DFT results

Ni at the (10-12)[1-210] symmetric tilt grain boundary in hcp Ru, 1.46 solute atoms per nm² by RPBE (remark: the same calculation in r2SCAN missed its lab check) => segregation energy from its most stable site in bulk Ru (negative if bound) (most stable site) -0.48 eV